We ran r²SCAN+rVV10 on tetragonal AcOCl(001) covered by cubic Na(100) and found that its shortest interfacial contact distance is 2.80 angstrom and its interfacial dipole energy is 0.29 eV.
When cubic Cu$_{3}$VSe$_{4}$(110) covered by hexagonal TaB$_{2}$(0001) is calculated with r²SCAN+rVV10, the shortest interfacial contact distance is 2.50 angstrom and the interfacial dipole energy is -0.75 eV.
We ran r²SCAN+rVV10 on I4/mmm TiAl3(001) on Pnma ThS2(100) and found that its shortest interfacial contact distance is 2.44 angstrom and its interfacial dipole energy is -0.72 eV.
We ran r²SCAN+rVV10 on monoclinic AlGa$_{3}$N$_{4}$(010) [wurtzite (11-20)] covered by cubic LiZn(111) and found that its shortest interfacial contact distance is 1.82 angstrom and its interfacial dipole energy is -1.61 eV.
We ran r²SCAN+rVV10 on orthorhombic BaSi$_{2}$O$_{5}$(100) covered by cubic ZrRu(111) and found that its shortest interfacial contact distance is 2.23 angstrom and its interfacial dipole energy is 2.75 eV.
When P-62m TaN(10-11) on P-43m Cu3VSe4(110) is calculated with r²SCAN+rVV10, the shortest interfacial contact distance is 1.88 angstrom and the interfacial dipole energy is -0.01 eV.
We ran r²SCAN+rVV10 on cubic AlAs(100) covered by orthorhombic Ni$_{2}$Si(100) and found that its shortest interfacial contact distance is 2.25 angstrom and its interfacial dipole energy is -0.72 eV.
We ran r²SCAN+rVV10 on P6/mmm TiB2(10-11) on I-4 InPS4(100) and found that its shortest interfacial contact distance is 1.84 angstrom and its interfacial dipole energy is -0.94 eV.
We ran r²SCAN+rVV10 on rhombohedral InSe(0001) covered by rhombohedral Y$_{2}$C(0001) and found that its shortest interfacial contact distance is 2.93 angstrom and its interfacial dipole energy is -0.19 eV.
We ran r²SCAN+rVV10 on tetragonal Ga$_{2}$AsP(100) [zincblende (110)] covered by cubic CoAl(110) and found that its shortest interfacial contact distance is 2.20 angstrom and its interfacial dipole energy is 0.76 eV.
We ran r²SCAN+rVV10 on trigonal La$_{2}$O$_{2}$S(0001) covered by monoclinic Ta$_{6}$S(001) and found that its shortest interfacial contact distance is 1.97 angstrom.
When P41212 MgAs4(100) on P-43m Cu3NbS4(110) is calculated with r²SCAN+rVV10, the shortest interfacial contact distance is 2.30 angstrom.